| Compound | System | Theory | Remark | Bader charge q$_{Bader}$ of that O [e] |
|---|---|---|---|---|
| oxygen interstitial (O_i) in amorphous In-Ga oxide with In:Ga = 2:1 | charge -1, with O bonded to Ga at 1.99 Å, In at 2.15 Å, In at 2.22 Å, In at 2.30 Å | r2SCAN meta-GGA | a learned potential made the glass | -1.10 |